First-principles data

clean Mo(110) vs. a-Si3N4 bearing 4.3 NH2/nm² and 4.3 NH/nm², initial uptake of bis(tert-butylimido)bis(dimethylamido)molybdenum after the inhibitor (dimethylamino)trimethylsilane (100 Pa; a full layer wherever it stays), precursor at 10 Pa by transition-state theory on optB88-vdW//r²SCAN+rVV10 (no better than guessing on published processes) (remark: r2SCAN+rVV10 missed its lab check on sticking probabilities; first steps on ideal surfaces, not a film's selectivity; one patch of a glass that a learned potential made; the slab has a lower form; this approach missed its lab check on selectivity; uptake on Mo(110) may be too low) => log10(R_Mo(110)/R_Si3N4) for uptake at 150 °C -11.5, log10(R_Mo(110)/R_Si3N4) for uptake at 250 °C -10.1